According to r²SCAN, the neutral ruthenium self-interstitial (Ruᵢ) in monoclinic RuK₂F₂Cl₄ (C2/m, no. 12) (supercell of 36 atoms) has a largest shift of a host atom of 0.488 Å.